Simulation summary

compound  system  method  remark  quadrupole coupling eQVzz/h of ⁷⁵As [MHz]  field-gradient asymmetry η
zinc-blende AsGa  V_Ga–V_As, charge +1, spin 1/2, about Cs symmetry, nucleus: As with 3 Ga at 2.45 Å, with the most spin  HSE06  sensitive to the k-mesh; rough, as it's sensitive to the k-mesh  91.7  0.17